Calculations on rhombohedral ordered Sc0.5In0.25Al0.25N (R-3m) with DFT (LDA) yield a m_h* (harmonic average over directions) of 0.645 mₑ.
With SCAN+rVV10, we obtain for trigonal ZrSiC2 (P3m1) (remark: doubtful) a m_h* (harmonic average over directions) of 0.416 mₑ.
With DFT-PBEsol, we obtain for monoclinic ordered CdGeP1.5Sb0.5 (C2) (remark: doubtful: the gap is so narrow that the bands may be inverted) a m_h* (harmonic average over directions) of 0.076 mₑ.
Calculations on triclinic Mg2ZnCd3O6 (P1) with DFT-r2SCAN (remark: doubtful) yield a m_h* (harmonic average over directions) of 0.718 mₑ.
Calculations on triclinic ordered HfS2Br1.5Cl0.5 (P1) with r2SCAN+D3(BJ) yield a m_h* (harmonic average over directions) of 1.923 mₑ, a max. Γ phonon freq. (computed cell) of 553.9 cm⁻¹ and an E_mix (ref. HfS2Br2 and HfS2Cl2, both P-1) of 2.334 meV per atom.
With AK13, we obtain for K2CaH3F (Immm) (remark: doubtful) a m_h* (harmonic average over directions) of 5.109 mₑ.
With DFT-HSE06, we obtain for triclinic ordered CuAl0.5In0.5Se0.5S0.5Te (P1) a m_h* (harmonic average over directions) of 0.304 mₑ and an E_mix (ref. Cu2Al2SeSTe2 and Cu2In2SeSTe2, both C2) of 1.808 meV per atom.
With PBEsol+D3, we obtain for trigonal CaMg5P4 (P-3m1) a m_h* (harmonic average over directions) of 0.301 mₑ.
With r2SCAN+D3(BJ), we obtain for rhombohedral ordered GaTe0.5S0.5 (R3m) a m_h* (harmonic average over directions) of 0.423 mₑ.
With DFT-PBEsol, we obtain for monoclinic NaLuAs2O7 (C2) (remark: doubtful) a m_h* (harmonic average over directions) of 4.036 mₑ.
Calculations on CaMgSi2N4 (I-4) with PBEsol+U (remark: doubtful) yield a m_h* (harmonic average over directions) of 1.843 mₑ.
Calculations on trigonal BaRhO6I (P312) with AM05 yield a m_h* (harmonic average over directions) of 4.086 mₑ.
With DFT-r2SCAN, we obtain for triclinic ordered RbSbS0.5Te0.5Se (P1) (remark: doubtful) a m_h* (harmonic average over directions) of 2.652 mₑ.
With DFT-PBEsol, we obtain for rhombohedral ordered MgSe0.5Te0.5 (R-3m) a m_h* (harmonic average over directions) of 0.295 mₑ, a Hill shear modulus of 37.49 GPa, a Young's modulus E in the Hill approximation of 92.09 GPa, an energy per atom referenced to the R3m structure of -19.39 meV per atom and a ν_H of 0.228.
Calculations on tetragonal PbCd3Se4 (I-42m) with DFT-PBEsol yield a m_h* (harmonic average over directions) of 0.822 mₑ, a Hill shear modulus of 5.93 GPa, a Young's modulus E in the Hill approximation of 17.06 GPa, a single-crystal elastic constant C11 of 55.08 GPa, a single-crystal elastic constant C12 of 42.56 GPa and a single-crystal elastic constant C13 of 42.21 GPa.
With DFT-r2SCAN, we obtain for cubic Ca3HgF8 (Pm-3m) a m_h* (harmonic average over directions) of 2.336 mₑ, a max. Γ phonon freq. (computed cell) of 400.3 cm⁻¹ and an E_mix (ref. CaF2 and HgF2, both Fm-3m) of 1.718 meV per atom.